Simulation summary

formula	space group	method	epitaxial strain on h-BN(0001) (best simple symmetry-preserving lattice match) [%]
lanthanum manganese cobalt bromide La$_{2}$Mn$_{2}$Co$_{13}$Br$_{2}$	P321	r²SCAN	0.3
calcium cobalt bromide Ca$_{2}$Co$_{15}$Br$_{2}$	P$\bar{3}$	r²SCAN	2